First-principles data

Compound; Space group; Case; Theory; Remark; Result
CH2CCHC adsorbed on Co/Si-terminated CoSi(100) precovered with 13.7 Si per nm²; -; 1.17 nm² cell; RPBE//rev-vdW-DF2; the same calculation in rev-vdW-DF2 missed its lab check on clean surfaces; "formation energy (reference species: CH₄(g), H₂(g)) 5.79 eV; adsorption energy difference from the bare surface (positive if weaker) -0.35 eV"
a Ge dangling bond (backed by three O) near the interface of GeO2 on Ge(001); -; 3.7 Å into the amorphous GeO2 from interface 2, total charge 0, reaction: Ge-H + H2O → Ge-OH + H2; r2SCAN + harmonic transition-state theory; "one path at one site in one model; only H's modes are counted; no tunnelling; not checked against measurements"; "H/D KIE for the forward step at 125 °C 4.7; H/D KIE for the forward step at 400 °C 2.7"
a-In–Ga–Zn–O with cation ratio In:Ga:Zn = 2:1:2; -; "O atom (bonded to 1 In and 3 Zn; 2.45 Å from the defect) at an O vacancy (charge +2; the missing O was bonded to 1 Ga and 3 Zn; nearest metals Ga at 2.1 Å, Zn at 2.2 Å, Zn at 2.3 Å, Zn at 2.7 Å and Zn at 3.2 Å)"; r2SCAN; "such values missed their lab check; a learned potential made the glass; includes a lasting rearrangement of the glass"; "¹⁷O quadrupolar coupling constant C_Q -1.75 MHz; η (EFG) 0.68"
TiSi₂; #70; tungsten at the titanium position, rich limits from the elemental reference phases or the onset of spontaneous vacancy formation, neglecting secondary compound phases; optB86b-vdW on r2SCAN geometries; not checked against measurements; "defect formation energy of dissolved W, Ti-rich chemical potentials, bulk W reference 0.58 eV; defect formation energy of dissolved W, Si-rich chemical potentials, bulk W reference -1.07 eV"